Calculated properties

AlN, Ta substitutional on Al, charge +1, spin 1/2, about Cs symmetry, nucleus: Al with 4 N at 1.88 to 1.91 Å, 3.26 Å from the atom with the most spin by DD-PBE0 on HSE06 geometries -> aluminum-27 nuclear quadrupole coupling eQV_zz/h 2.07 MHz, net spin within the atom's Voronoi cell 0.013 electrons
theta-Al2O3, complex of a Ga substitutional on Al and an Al monovacancy, charge -2, spin 1/2, on the Al site with 4 O at a mean 1.77 Å and the Al site with 4 O at a mean 1.77 Å, about C1 symmetry, nucleus: Al with 6 O at 1.84 to 1.97 Å, part of the defect, 3.54 Å from the atom with the most spin by HSE -> aluminum-27 nuclear quadrupole coupling eQV_zz/h 5.70 MHz, asymmetry parameter of the electric-field-gradient (EFG) tensor 0.59, net spin within the atom's Voronoi cell 0.000 electrons